| crystal | functional | Gibbs free energy of grain boundary segregation [eV] | solute segregation energy at the strongest trapping site [eV] | change in crystal volume due to one solute atom [Å³] |
|---|---|---|---|---|
| boron in gold at 500 K | r2SCAN meta-GGA | -0.182 | -0.482 | 11.519 |